Ru (0001), bare, reaction Hf(NMe2)4 → Hf(NMe2)3* + NMe2* (Hf(NMe2)4 = tetrakis(dimethylamido)hafnium) at a full inhibitor layer of hexamethyldisilazane (bound by SiMe3(NHSiMe3) → Si2C6H18N* + ½ H2; 1.9 per nm²), 1.57 nm² slab cell, gas phase at 10 Pa by transition-state theory on rev-vdW-DF2//r²SCAN+rVV10 (remark: not checked against measurements; an unconfirmed saddle; the inhibitors move aside, over an unknown barrier; with estimated vibrations) -> log10 k<sub>fwd</sub> (k<sub>fwd</sub> in s⁻¹, adsorbed reactant) at 250 °C -2.9
β-Si<sub>3</sub>N<sub>4</sub>(0001) with 6.0 OH/nm² and 6.0 NH/nm², reaction N-H* + RuO4 → N-RuO3(OH)*, 1.50 nm² slab cell, gas phase at 10 Pa by transition-state theory on HSE06-D3(BJ)//r²SCAN+rVV10 (remark: r2SCAN+rVV10 missed its lab check on sticking probabilities; a lower path may exist; the slab has a lower form; with estimated vibrations) -> log10 k<sub>fwd</sub> (k<sub>fwd</sub> in s⁻¹, adsorbed reactant) at 250 °C -10.6
amorphous SiO<sub>2</sub> surface bearing 4.1 OH groups per nm², reaction Ru(dmbd)(CO)3 → Ru(dmbd)(CO)2* + CO (Ru(dmbd)(CO)3 = tricarbonyl(2,3-dimethylbutadiene)ruthenium) at a full inhibitor layer of butylphosphonic acid (bound by BuPO3H2 + OH* → PC4H10O3* + H2O; 3.4 per nm²), less one molecule per cell,, 1.45 nm² slab cell, gas phase at 10 Pa by transition-state theory on rev-vdW-DF2//r²SCAN+rVV10 (remark: not checked against measurements; from a constrained structure, not a true saddle; one patch of a glass that a learned potential made; the constraint may raise the top; the slab has a lower form; the true top may be higher; with estimated vibrations) -> log10 k<sub>fwd</sub> (k<sub>fwd</sub> in s⁻¹, adsorbed reactant) at 250 °C -16.3
amorphous Al2O3 with 7.2 OH per nm², reaction InMe3 → InMe2* + Me* (InMe3 = trimethylindium), 1.11 nm² cell, gas at 10 Pa by transition-state theory on HSE06-D3(BJ)//r²SCAN+rVV10 (remark: r2SCAN+rVV10 missed its lab check on sticking probabilities; includes a surface proton's move; one patch of a glass that a learned potential made; the slab has a lower form; with estimated vibrations) -> log10 k<sub>fwd</sub> (k<sub>fwd</sub> in s⁻¹, adsorbed reactant) at 250 °C 8.0
amorphous WO3 with 4.1 OH per nm² (a model of tungsten's native oxide), reaction O-H* + MoCl5 → O-MoCl4* + HCl at a full inhibitor layer of butylphosphonic acid (bound by BuPO3H2 + OH* → PC4H10O3* + H2O; 1.4 per nm²), 1.46 nm² cell, gas at 10 Pa by transition-state theory on rev-vdW-DF2//r²SCAN+rVV10 (remark: not checked against measurements; from a constrained structure, not a true saddle; one patch of a glass that a learned potential made; the products lie above the transition state; with estimated vibrations) -> log10 k<sub>fwd</sub> (k<sub>fwd</sub> in s⁻¹, adsorbed reactant) at 400 °C 6.2
disordered RuO<sub>2</sub>/Ru(0001) with 3.8 OH nm⁻², a stand-in for ruthenium's native oxide, reaction O-H* + Ru(tmm)(CO)3 → O-Ru(CO)3(tmm·H)* (Ru(tmm)(CO)3 = tricarbonyl(trimethylenemethane)ruthenium) at a full inhibitor layer of acetic acid (bound by AcOH + OH* → C2H3O2* + H2O; 3.8 per nm²), less one molecule per cell,, 1.57 nm² slab cell, gas phase at 10 Pa by transition-state theory on optB88-vdW//r²SCAN+rVV10 (remark: not checked against measurements; its electronic state is in doubt; one patch of a glass that a learned potential made; other bonds change too; the reference layer relaxed to a lower form; with estimated vibrations) -> log10 k<sub>fwd</sub> (k<sub>fwd</sub> in s⁻¹, adsorbed reactant) at 250 °C 1.0
bare Cu(111), reaction [C5HF6O2]* + Ru(EtCp)2 → EtCp* + [C5HF6O2]Ru(EtCp)* (Ru(EtCp)2 = bis(ethylcyclopentadienyl)ruthenium) at a full inhibitor layer of hexafluoroacetylacetone (enol) (bound by Hhfac → C5HO2F6* + ½ H2; 2.7 per nm²), 1.48 nm² cell, gas at 10 Pa by transition-state theory on optB88-vdW//r²SCAN+rVV10 (remark: not checked against measurements; from a constrained structure, not a true saddle; with estimated vibrations) -> log10 k<sub>fwd</sub> (k<sub>fwd</sub> in s⁻¹, adsorbed reactant) at 250 °C -19.0
amorphous Ta<sub>2</sub>O<sub>5</sub> surface bearing 4.7 OH groups per nm², reaction C3H9Si* + H2 → C3H10Si + H* at a full inhibitor layer of (dimethylamino)trimethylsilane (bound by SiMe3(NMe2) + H* → SiC3H9* + C2H7N; 3.9 per nm²), 1.27 nm² slab cell, gas phase at 10 Pa by transition-state theory on rev-vdW-DF2//r²SCAN+rVV10 (remark: r2SCAN+rVV10 missed its lab check on layers' densities and losses; one patch of a glass that a learned potential made; the slab has a lower form; with estimated vibrations) -> log10 k<sub>fwd</sub> (k<sub>fwd</sub> in s⁻¹, adsorbed reactant) at 250 °C -12.6
amorphous HfO<sub>2</sub> surface bearing 6.7 OH groups per nm², reaction Si(nPr)(OMe)3 → Si(nPr)(OMe)2* + OMe* (with further changes of bonds; Si(nPr)(OMe)3 = trimethoxy(propyl)silane), 1.19 nm² slab cell, gas phase at 10 Pa by transition-state theory on ωB97M-V//r²SCAN+rVV10 (remark: r2SCAN+rVV10 missed its lab check on sticking probabilities; a lower path may exist; one patch of a glass that a learned potential made; with estimated vibrations) -> log10 k<sub>fwd</sub> (k<sub>fwd</sub> in s⁻¹, adsorbed reactant) at 250 °C 1.7
amorphous InGaZnO<sub>4</sub> surface bearing 6.9 OH groups per nm², reaction SiMe3(NMe2) → SiMe3* + NMe2* (SiMe3(NMe2) = (dimethylamino)trimethylsilane), 1.16 nm² slab cell, gas phase at 10 Pa by transition-state theory on HSE06-D3(BJ)//r²SCAN+rVV10 (remark: r2SCAN+rVV10 missed its lab check on sticking probabilities; a lower path may exist; one patch of a glass that a learned potential made; the slab has a lower form; with estimated vibrations) -> log10 k<sub>fwd</sub> (k<sub>fwd</sub> in s⁻¹, adsorbed reactant) at 250 °C 1.9
W (110), bare, reaction HfCp(NMe2)3 → Hf(C5H5)(NMe2)2* + NMe2* (HfCp(NMe2)3 = (cyclopentadienyl)tris(dimethylamido)hafnium) at a full inhibitor layer of HCOOH (bound by HCOOH → CHO2* + ½ H2; 7.4 per nm²), 1.48 nm² slab cell, gas phase at 10 Pa by transition-state theory on rev-vdW-DF2//r²SCAN+rVV10 (remark: not checked against measurements; from a constrained structure, not a true saddle; the inhibitors move aside, over an unknown barrier; with estimated vibrations) -> log10 k<sub>fwd</sub> (k<sub>fwd</sub> in s⁻¹, adsorbed reactant) at 250 °C -34.0
Mo (110), bare, reaction Ru(tmm)(CO)3 → C7H5O3Ru* + H* (by C-H scission; Ru(tmm)(CO)3 = tricarbonyl(trimethylenemethane)ruthenium) at a full inhibitor layer of (dimethylamino)trimethylsilane (bound by SiMe3(NMe2) → SiC5H14N* + ½ H2; 2.0 per nm²), 1.54 nm² slab cell, gas phase at 10 Pa by transition-state theory on optB88-vdW//r²SCAN+rVV10 (remark: not checked against measurements; from a constrained structure, not a true saddle; its electronic state is in doubt; the top may be a constrained point on the way into the layer; with estimated vibrations) -> log10 k<sub>fwd</sub> (k<sub>fwd</sub> in s⁻¹, adsorbed reactant) at 250 °C 5.7
hydrogen-passivated Si<sub>0.5</sub>Ge<sub>0.5</sub>(100)-(2×1) surface with a single H on every dimer atom, reaction Ge2H6 → GeH3* + GeH3* (opening one of the surface's Si-Ge bonds), 1.22 nm² slab cell, gas phase at 10 Pa by transition-state theory on HSE06-D3(BJ)//r²SCAN+rVV10 (remark: r2SCAN+rVV10 missed its lab check on sticking probabilities; a lower path may exist; one random arrangement of the alloy; with estimated vibrations) -> log10 k<sub>fwd</sub> (k<sub>fwd</sub> in s⁻¹, adsorbed reactant) at 250 °C -11.7
amorphous Si<sub>2</sub>N<sub>2</sub>O surface terminated with 1.7 NH<sub>2</sub>, 3.4 OH and 3.4 NH groups per nm², reaction N-H* + PH2(tBu) → N-PH(tBu)* + H2 (PH2(tBu) = (tert-butyl)phosphine), 1.18 nm² slab cell, gas phase at 10 Pa by transition-state theory on HSE06-D3(BJ)//r²SCAN+rVV10 (remark: r2SCAN+rVV10 missed its lab check on sticking probabilities; its edge-sharing tetrahedra may be unusually reactive; one patch of a glass that a learned potential made; the slab has a lower form; with estimated vibrations) -> log10 k<sub>fwd</sub> (k<sub>fwd</sub> in s⁻¹, adsorbed reactant) at 250 °C -11.0
bare TiN(100), reaction [C5H4N]* + MoF6 → F* + [C5H4N]MoF5* at a full inhibitor layer of pyridine (bound by pyridine → C5H4N* + ½ H2; 4.5 per nm²), 1.78 nm² cell, gas at 10 Pa by transition-state theory on optB88-vdW//r²SCAN+rVV10 (remark: not checked against measurements; each molecule is taken to wait as the bound ion; from a constrained structure, not a true saddle; its electronic state is in doubt; the adsorbed precursor is ionized, so this holds only at about one per cell; the top may be a constrained point on the way into the layer; with estimated vibrations) -> log10 k<sub>fwd</sub> (k<sub>fwd</sub> in s⁻¹, adsorbed reactant) at 400 °C -7.5
a-MoO<sub>3</sub> surface (4.1 OH nm⁻²) representing the native oxide of molybdenum, reaction [C4H9O3P]H* + HfCl4 → [C4H9O3P]HfCl3* + HCl at a full inhibitor layer of butylphosphonic acid (bound by BuPO3H2 + OH* → PC4H10O3* + H2O; 3.4 per nm²), less one molecule per cell,, 1.46 nm² slab cell, gas phase at 10 Pa by transition-state theory on rev-vdW-DF2//r²SCAN+rVV10 (remark: not checked against measurements; a structure isn't fully relaxed; from a constrained structure, not a true saddle; one patch of a glass that a learned potential made; the reference layer relaxed to a lower form; with estimated vibrations) -> log10 k<sub>fwd</sub> (k<sub>fwd</sub> in s⁻¹, adsorbed reactant) at 250 °C 8.5
amorphous TiO<sub>2</sub> surface bearing 4.1 OH groups per nm², reaction Ru(tmm)(CO)3 → Ru(tmm)(CO)2* + CO (Ru(tmm)(CO)3 = tricarbonyl(trimethylenemethane)ruthenium) at a full inhibitor layer of acetylacetone (enol) (bound by Hacac + OH* → C5H7O2* + H2O; 2.0 per nm²), 1.46 nm² slab cell, gas phase at 10 Pa by transition-state theory on rev-vdW-DF2//r²SCAN+rVV10 (remark: not checked against measurements; an unconfirmed saddle; one patch of a glass that a learned potential made; with estimated vibrations) -> log10 k<sub>fwd</sub> (k<sub>fwd</sub> in s⁻¹, adsorbed reactant) at 250 °C -7.5